Computed values

Q: What does PBE0 give for ScGa2AlO6 (Pna21)?
A: The magnetic moment per atom is 0.0 μB per atom.

Task: estimate the DFT (r2SCAN) result for tetragonal Nb1 W4 (I4/m).
Answer: magnetic moment per atom 0.0 μB per atom

Task: estimate the DFT (r2SCAN) result for cubic Ni6 Pr12 Tl1 (Im-3) (remark: 4f moments left out).
Answer: magnetic moment per atom 0.0 μB per atom

Task: estimate the r2SCAN+rVV10 result for triclinic Fe8 Se18 Sn1 (P-1).
Answer: magnetic moment per atom 0.0 μB per atom